DFT results

Calculations on a wurtzite-phase Al0.86B0.14N(0001) layer between two iridium (111) contacts held at the same potential (8-cation-layer monodomain film, minority cations ordered in zigzag chains, sharp interfaces, fcc Ir electrodes strained to the film lattice, layer index increasing in the direction of the polarization) with r2SCAN+rVV10 (remark: not checked against measurements) yield an out-of-plane polar cation–anion displacement δ_z in cation plane 7 of 0.55 Å and an out-of-plane polar cation–anion displacement δ_z in cation plane 8 of 0.58 Å.
With r2SCAN+rVV10, we obtain for a wurtzite-phase AlN(0001) film with top and bottom RuAl(110) electrodes shorted together (8 cation planes thick, CsCl-type RuAl strained to fit the film, abrupt single-domain model, polarized from bottom to top, with one N vacancy in the outermost layer at the bottom interface, one per 83 Å², neutral cell, planes counted from the interface that the polarization points away from) (remark: not checked against measurements; the electrode is strained by up to 6.2%; an electrode reconstructed) an out-of-plane polar cation–anion displacement δ_z in cation plane 7 of 0.59 Å and an out-of-plane polar cation–anion displacement δ_z in cation plane 8 of 0.63 Å.
With r2SCAN+rVV10, we obtain for a shorted capacitor of tetragonal (P4mm) PbZr0.5Ti0.5O3 (001) between Ni-ended NiAl(001) electrodes (17 cation planes thick, ending in PbO, ordered alloy, CsCl-type NiAl strained to fit the film, abrupt single-domain model, planes counted from the interface that the polarization points away from) (remark: not checked against measurements) an out-of-plane polar cation–anion displacement δ_z in cation plane 7 of 0.45 Å, an out-of-plane polar cation–anion displacement δ_z in cation plane 8 of 0.34 Å, an out-of-plane polar cation–anion displacement δ_z in cation plane 9 of 0.45 Å, an out-of-plane polar cation–anion displacement δ_z in cation plane 10 of 0.34 Å, an out-of-plane polar cation–anion displacement δ_z in cation plane 11 of 0.45 Å and an out-of-plane polar cation–anion displacement δ_z in cation plane 12 of 0.34 Å.
Calculations on an MFM capacitor at 0 V (ferroelectric: tetragonal P4mm PbZr0.5Ti0.5O3 (001), both electrodes: Al (001)) (16 cation planes thick, ending in (Zr,Ti)O2 below and PbO above, ordered alloy, fcc Al strained to fit the film, abrupt single-domain model, polarized toward the top interface, planes counted from the interface that the polarization points away from) with r2SCAN+rVV10 (remark: not checked against measurements; an electrode reconstructed) yield an out-of-plane polar cation–anion displacement δ_z in cation plane 7 of 0.39 Å, an out-of-plane polar cation–anion displacement δ_z in cation plane 8 of 0.54 Å, an out-of-plane polar cation–anion displacement δ_z in cation plane 9 of 0.39 Å, an out-of-plane polar cation–anion displacement δ_z in cation plane 10 of 0.54 Å, an out-of-plane polar cation–anion displacement δ_z in cation plane 11 of 0.39 Å and an out-of-plane polar cation–anion displacement δ_z in cation plane 12 of 0.53 Å.
With r2SCAN+rVV10, we obtain for a shorted capacitor of wurtzite Al0.67Sc0.33N (0001) on Pt(111) and under W(110) (8 cation planes thick, ordered alloy with zigzag chains of the rarer cation, fcc Pt and bcc W strained to fit the film, abrupt single-domain model, polarized toward the top interface, planes counted from the interface that the polarization points away from) (remark: not checked against measurements; an electrode reconstructed) an out-of-plane polar cation–anion displacement δ_z in cation plane 7 of 0.49 Å and an out-of-plane polar cation–anion displacement δ_z in cation plane 8 of 0.52 Å.
With r2SCAN+rVV10, we obtain for a wurtzite-phase Zn0.67Mg0.33O (0001) layer between two grounded Zr-terminated ZrN (111) contacts (t = 8 cation planes, chain-ordered alloy with zigzag chains of the less abundant cation, B1 ZrN lattice-matched to the film by strain, single domain, numbering starting at the interface P points away from) (remark: not checked against measurements; an interface reacted) an out-of-plane polar cation–anion displacement δ_z in cation plane 7 of 0.63 Å and an out-of-plane polar cation–anion displacement δ_z in cation plane 8 of -1.99 Å.
Calculations on a wurtzite-phase Al0.67Sc0.33N (0001) layer between two grounded Ti-terminated TiN (111) contacts (8 cation planes thick, ordered alloy with zigzag chains of the rarer cation, rock-salt TiN strained to fit the film, abrupt single-domain model, with Ta in place of the metal of the electrode's first plane at its top interface, polarized away from the top interface, planes counted from the interface that the polarization points away from) with r2SCAN+rVV10 (remark: not checked against measurements; the electrode is strained by up to 5.6%; an electrode reconstructed) yield an out-of-plane polar cation–anion displacement δ_z in cation plane 7 of 0.53 Å and an out-of-plane polar cation–anion displacement δ_z in cation plane 8 of 0.56 Å.
With r2SCAN+rVV10, we obtain for an MFM capacitor at 0 V (ferroelectric: tetragonal P4mm BaTiO3 (001), both electrodes: Pt (001)) (17 cation planes (TiO2 termination), fcc Pt in-plane strained to match the film, abrupt single-domain, top-side terminal cations entirely replaced by Hf, P away from the bottom interface, planes counted from that bottom interface) (remark: not checked against measurements) an out-of-plane polar cation–anion displacement δ_z in cation plane 7 of 0.15 Å, an out-of-plane polar cation–anion displacement δ_z in cation plane 8 of 0.13 Å, an out-of-plane polar cation–anion displacement δ_z in cation plane 9 of 0.15 Å, an out-of-plane polar cation–anion displacement δ_z in cation plane 10 of 0.13 Å, an out-of-plane polar cation–anion displacement δ_z in cation plane 11 of 0.15 Å and an out-of-plane polar cation–anion displacement δ_z in cation plane 12 of 0.13 Å.